DFT results

At the r2SCAN+rVV10 level, Hf(OEt)4 adsorbed on bare W(110) (coverage 0.67 per nm², intact) shows a shortest adsorbate–surface Hf–W distance of 2.78 angstrom, a shortest adsorbate–surface O–W distance of 2.08 angstrom, a maximum adsorption-induced Hf–O bond length change of 0.218 angstrom and a maximum adsorption-induced C–O bond length change of 0.037 angstrom.